DFT results

## interstitial Pd atom in amorphous hydrogenated silicon nitride, a-SiN:H, containing 20 at.% H, q = 0, average of the lowest-energy sites of the cells
r2SCAN meta-GGA results
remark: the glass is a bond-switching model; the guest binds to a flaw of the glass in some cells
Bader charge of Pd: -0.25 e
net spin moment: 0.0 μB

## bare Pd(111), surface Pd atom (bonded to 9 Pd, and to I of the adsorbate; level with the adsorbate-free surface's top heavy atom; one of 6 alike) beside reacted SiH2I2 (split into SiH (on Pd), H (on Pd) and 2 × I (on Pd)), coverage 0.95 per nm²
r2SCAN on r2SCAN+rVV10 geometries results
remark: other products may be lower
Bader charge of Pd (ground state): 0.00 e
Bader charge of Pd (with the core hole, counting its charge): 0.19 e
range of the initial-state Pd 3d5/2 shifts over the like atoms (highest less lowest): 0.16 eV